First-principles data

Q: What does LDA give for a (100) slab of MgIrZn2 intermetallic (I-4m2) (7.5 Å film) (remark: doubtful: it includes the strain energy of another functional's geometry)?
A: The surface energy is 1.96 J/m².